First-principles data

formula, theory, atomic volume [A^3/atom]
monoclinic LaBiOS2, r2SCAN+rVV10, 22.9